Simulation summary

crystal & symmetry & system & functional & density of states within about 0.2 eV of the Fermi level [states/eV per atom] \\
\hline
BaRuO$_{3}$ & #186 & (10$\bar{1}$0) plane strained biaxially by +3%, remaining dimensions unchanged & SOGGA & 0.656 \\